formula & case & functional & remark & isotropic ¹⁷O hyperfine coupling [MHz] & principal ¹⁷O hyperfine value (smallest in size) [MHz] & principal ¹⁷O hyperfine value (middle in size) [MHz] & principal ¹⁷O hyperfine value (largest in size) [MHz] \\
\hline
amorphous InGaZnO4 & O atom (neighbours Ga at 1.88 Å (which has 4 O), Ga at 1.96 Å (4 O), In at 2.16 Å (6 O), In at 2.44 Å (4 O); 4.36 Å from the defect) at an O vacancy holding one H (charge 0; as H on metal; the missing O was bonded to 1 Ga and 2 Zn; nearest metals Ga at 1.7 Å, Zn at 2.1 Å, In at 2.6 Å, Zn at 3.0 Å and Zn at 3.4 Å) & LAK on r²SCAN geometries & not checked against measurements; a learned potential made the glass; this form is never the stable one in HSE06 & -89.0 & -79.0 & -79.0 & -110 \\
amorphous In-Ga-Zn-O (In:Ga:Zn = 1:2:1) & O atom (neighbours Zn at 2.10 Å (which has 4 O), In at 2.13 Å (6 O), In at 2.17 Å (4 O), In at 2.18 Å (6 O); 3.39 Å from the defect) at an O vacancy (charge +1; the missing O was bonded to 1 In and 2 Zn; nearest metals Zn at 1.8 Å, In at 1.8 Å, Zn at 1.9 Å, Ga at 3.5 Å and Ga at 3.7 Å) & HSE06 on r²SCAN geometries & not checked against measurements; a learned potential made the glass; this form is never the stable one in HSE06 & -68.9 & -57.9 & -58.2 & -90.7 \\
amorphous In-Ga-Zn-O (In:Ga:Zn = 1:4:1) & O atom (neighbours Ga at 1.88 Å (which has 5 O), Ga at 1.89 Å (4 O), Ga at 1.90 Å (3 O); 2.93 Å from the defect) at an O vacancy (charge +1; the missing O was bonded to 1 In and 2 Ga; nearest metals Ga at 1.8 Å, Ga at 2.0 Å, In at 3.1 Å, Ga at 3.2 Å and Zn at 3.3 Å) & LAK on r²SCAN geometries & not checked against measurements; a learned potential made the glass; this form is never the stable one in HSE06 & -63.2 & -55.0 & -55.1 & -79.4 \\
In-Ga-O in the amorphous phase (In:Ga at. ratio 1:5) & O atom (neighbours Ga at 1.85 Å (which has 4 O), Ga at 1.90 Å (4 O), Ga at 1.96 Å (5 O); 2.46 Å from the defect) at an O vacancy holding two H (charge +1; as two H on metals; the missing O was bonded to 1 In and 3 Ga; nearest metals Ga at 2.1 Å, Ga at 2.3 Å, In at 2.3 Å, Ga at 2.9 Å and In at 3.6 Å) & LAK on r²SCAN geometries & a learned potential made the glass; the structure isn't a minimum in HSE06; this form is never the stable one in HSE06 & -26.9 & -12.9 & -13.5 & -54.3 \\
Ga-Zn-O in the amorphous phase (Ga:Zn at. ratio 1:2) & O atom (neighbours Ga at 1.87 Å (which has 4 O), Ga at 1.95 Å (6 O), Zn at 2.06 Å (4 O), Zn at 2.08 Å (4 O); 3.28 Å from the defect) at an O vacancy (charge +1; the missing O was bonded to 2 Ga and 1 Zn; nearest metals Zn at 1.8 Å, Ga at 1.9 Å, Ga at 2.3 Å, Zn at 2.8 Å and Ga at 3.4 Å) & r2SCAN meta-GGA & not checked against measurements; a learned potential made the glass; it may ionize in a larger cell; this form is never the stable one in HSE06 & -38.6 & -32.0 & -32.2 & -51.6 \\
Ga-Zn-O in the amorphous phase (Ga:Zn at. ratio 5:1) & O atom (neighbours Ga at 1.88 Å (which has 4 O), Zn at 2.08 Å (4 O), Ga at 2.10 Å (4 O), Ga at 2.15 Å (6 O); 2.76 Å from the defect) at an O vacancy (charge +1; the missing O was bonded to 3 Ga and 1 Zn; nearest metals Ga at 1.6 Å, Ga at 1.9 Å, Zn at 2.6 Å, Ga at 2.8 Å and Ga at 3.6 Å) & LAK on r²SCAN geometries & not checked against measurements; a learned potential made the glass; this form is never the stable one in HSE06 & -40.2 & -30.2 & -30.4 & -60.0 \\
Ga-Zn-O in the amorphous phase (Ga:Zn at. ratio 1:5) & O atom (neighbours Ga at 1.86 Å (which has 4 O), Zn at 1.95 Å (3 O), Zn at 2.00 Å (4 O), Zn at 2.02 Å (4 O); 3.37 Å from the defect) at an O vacancy (charge +1; the missing O was bonded to 4 Zn; nearest metals Zn at 1.8 Å, Zn at 1.9 Å, Zn at 2.4 Å, Zn at 3.0 Å and Zn at 3.1 Å) & LAK on r²SCAN geometries & not checked against measurements; a learned potential made the glass; this form is never the stable one in HSE06 & -34.6 & -27.3 & -27.5 & -49.0 \\
amorphous In-Ga-Zn-O (In:Ga:Zn = 1:3:6) & O atom (neighbours Ga at 1.85 Å (which has 4 O), Ga at 1.87 Å (4 O), Zn at 2.02 Å (5 O); 2.61 Å from the defect) at interstitial H (charge 0; as H on metal; nearest metals Zn at 1.8 Å, Ga at 2.8 Å, Zn at 2.9 Å, Zn at 3.0 Å and Zn at 3.2 Å) & r2SCAN meta-GGA & a learned potential made the glass; the structure isn't a minimum in HSE06; this form is never the stable one in HSE06 & -28.6 & -19.7 & -19.8 & -46.4 \\
amorphous In-Ga-Zn-O (In:Ga:Zn = 2:3:1) & O atom (neighbours In at 2.06 Å (which has 6 O), In at 2.09 Å (4 O), In at 2.12 Å (6 O); 3.33 Å from the defect) at an O vacancy holding one H (charge 0; as H on metal; the missing O was bonded to 2 In and 2 Ga; nearest metals In at 1.7 Å, Zn at 1.8 Å, Ga at 2.2 Å, Ga at 3.2 Å and Ga at 3.6 Å) & LAK on r²SCAN geometries & not checked against measurements; a learned potential made the glass; it may ionize in a larger cell; this form is never the stable one in HSE06 & -54.8 & -44.9 & -45.2 & -74.2 \\
amorphous In-Ga-Zn-O (In:Ga:Zn = 2:1:3) & O atom (neighbours Zn at 1.95 Å (which has 4 O), Zn at 2.01 Å (4 O), Zn at 2.08 Å (4 O), Ga at 2.10 Å (4 O); 2.51 Å from the defect) at an O vacancy (charge +1; the missing O was bonded to 2 In, 1 Ga and 1 Zn; nearest metals Ga at 1.8 Å, In at 2.3 Å, In at 2.4 Å, Zn at 2.5 Å and Ga at 3.2 Å) & LAK on r²SCAN geometries & not checked against measurements; a learned potential made the glass; it may ionize in a larger cell; this form is never the stable one in HSE06 & -58.5 & -52.2 & -52.3 & -71.0 \\
Ga-Zn-O in the amorphous phase (Ga:Zn at. ratio 1:1) & O atom (neighbours Ga at 1.84 Å (which has 4 O), Ga at 1.86 Å (3 O), Zn at 2.02 Å (4 O); 3.1 Å from the defect) at an O vacancy (charge +1; the missing O was bonded to 2 Ga and 1 Zn; nearest metals Ga at 1.7 Å, Ga at 2.9 Å, Zn at 3.0 Å, Ga at 3.0 Å and Ga at 3.7 Å) & LAK on r²SCAN geometries & not checked against measurements; a learned potential made the glass; this form is never the stable one in HSE06 & -75.8 & -65.2 & -65.3 & -96.8 \\
In-Ga-O in the amorphous phase (In:Ga at. ratio 1:2) & O atom (neighbours Ga at 1.83 Å (which has 4 O), Ga at 1.90 Å (3 O), Ga at 1.94 Å (5 O); 2.32 Å from the defect) at an O vacancy holding two H (charge +1; as H2; the missing O was bonded to 4 Ga; nearest metals Ga at 1.9 Å, Ga at 2.2 Å, Ga at 2.3 Å, Ga at 2.3 Å and Ga at 3.3 Å) & LAK on r²SCAN geometries & not checked against measurements; a learned potential made the glass; this form is never the stable one in HSE06 & -40.5 & -29.2 & -29.6 & -62.6 \\